First-principles data

bilayer FeNiTe4 / r2SCAN+rVV10 (remark: this method failed a lab check: work of separation) / work of separation 0.492 J/m^2
RbPrSe2 (0001) on a WSe2 (0001) substrate / r2SCAN+rVV10 / work of separation 0.212 J/m^2 / shortest nearest-neighbour distance across the interface 3.46 angstrom / dipole potential step across the interface -1.78 eV
LuMg (100) on a hexagonal Si3N4 (10-10) substrate / r2SCAN+rVV10 (remark: this method failed a lab check: work of separation) / work of separation 3.44 J/m^2
Rh(111) on MoN(10−11) (δ-MoN structure) / r2SCAN+rVV10 / work of separation 3.86 J/m^2 / work of adhesion (capped at twice the metal surface energy) 3.86 J/m^2 / Young contact angle θY 63.5 ° / interfacial distance 1.91 angstrom
InS (2L) / r2SCAN+rVV10 (remark: this method failed a lab check: work of separation) / work of separation 0.244 J/m^2
P4132 Mo3Al2C(100) on Ccce AuSn4(010) / r2SCAN+rVV10 / work of separation 2.41 J/m^2 / shortest nearest-neighbour distance across the interface 2.44 angstrom / contact potential difference Φ(Mo3Al2C) − Φ(AuSn4) -0.0270 eV
Ge4As2Te7 (0001) on a BaMg2As2 (0001) substrate / r2SCAN+rVV10 / work of separation 0.467 J/m^2 / shortest nearest-neighbour distance across the interface 2.94 angstrom
Ge2Sb2Te5 (0001) on a ZnP2 (001) substrate / r2SCAN+rVV10 / work of separation 0.363 J/m^2 / shortest nearest-neighbour distance across the interface 2.81 angstrom / dipole potential step across the interface -0.223 eV
Pa-3 PdAs2(111) on Fm-3m Cu(111) / r2SCAN+rVV10 / work of separation 2.42 J/m^2 / shortest nearest-neighbour distance across the interface 2.33 angstrom / contact potential difference Φ(PdAs2) − Φ(Cu) -0.00813 eV
I4/mcm TlInSe2(110) on Cmcm CsCuO(110) / r2SCAN+rVV10 / work of separation 0.485 J/m^2 / shortest nearest-neighbour distance across the interface 2.60 angstrom / dipole potential step across the interface 1.61 eV
DyNiSb (110) on a Si (110) substrate / r2SCAN+rVV10 / work of separation 2.24 J/m^2 / shortest nearest-neighbour distance across the interface 2.28 angstrom / dipole potential step across the interface -1.39 eV
Pm-3m PrCd(100) on Pm-3m TbZn(110) / r2SCAN+rVV10 / work of separation 1.89 J/m^2 / shortest nearest-neighbour distance across the interface 2.67 angstrom / contact potential difference Φ(PrCd) − Φ(TbZn) 0.252 eV
MoB2 (10-14) on a RuO2 (110) substrate, coincidence cell 2 / r2SCAN+rVV10 / work of separation 3.13 J/m^2 / shortest nearest-neighbour distance across the interface 1.37 angstrom / contact potential difference Φ(MoB2) − Φ(RuO2) -0.750 eV
In (101) in contact with WC-terminated W2C (110) / r2SCAN+rVV10 / work of separation 2.46 J/m^2 / work of adhesion (capped at twice the metal surface energy) 1.03 J/m^2 / Young contact angle θY 0 ° / interfacial distance 1.90 angstrom
CdCN2 (11-20) on a Ge (110) substrate / r2SCAN+rVV10 / work of separation 1.16 J/m^2 / shortest nearest-neighbour distance across the interface 2.00 angstrom / dipole potential step across the interface -0.987 eV
LaSF (001) on a Te (10-10) substrate / r2SCAN+rVV10 / work of separation 0.318 J/m^2 / shortest nearest-neighbour distance across the interface 3.11 angstrom / dipole potential step across the interface 0.231 eV
RbI (100) on a hexagonal MoS2 (0001) substrate / r2SCAN+rVV10 / work of separation 0.234 J/m^2 / shortest nearest-neighbour distance across the interface 3.57 angstrom / dipole potential step across the interface -0.167 eV
NbTe2 (20-1) on a TaB2 (0001) substrate / r2SCAN+rVV10 / work of separation 1.91 J/m^2 / shortest nearest-neighbour distance across the interface 2.73 angstrom / contact potential difference Φ(NbTe2) − Φ(TaB2) 0.135 eV
Fe3C (010) on a TiH2 (112) substrate / r2SCAN+rVV10 / work of separation 3.90 J/m^2 / shortest nearest-neighbour distance across the interface 1.79 angstrom / contact potential difference Φ(Fe3C) − Φ(TiH2) 1.05 eV
CaMg2Bi2 (0001) on a BaAgSb (0001) substrate / r2SCAN+rVV10 / work of separation 1.05 J/m^2 / shortest nearest-neighbour distance across the interface 2.91 angstrom / dipole potential step across the interface 2.50 eV
RbAlF4 (001) on a NaF (100) substrate / r2SCAN+rVV10 / work of separation 0.147 J/m^2 / shortest nearest-neighbour distance across the interface 3.10 angstrom / dipole potential step across the interface -0.386 eV
DyH2 (111) on a TiC (100) substrate / r2SCAN+rVV10 / work of separation 2.14 J/m^2 / shortest nearest-neighbour distance across the interface 1.97 angstrom / contact potential difference Φ(DyH2) − Φ(TiC) -1.60 eV
PtSn (10-10) on a cubic La2O3 (110) substrate / r2SCAN+rVV10 (remark: this method failed a lab check: work of separation) / work of separation 1.46 J/m^2
Fd-3m ZnAl2S4(110) on F-43m InP(110) / r2SCAN+rVV10 / work of separation 0.629 J/m^2 / shortest nearest-neighbour distance across the interface 2.33 angstrom / dipole potential step across the interface 0.322 eV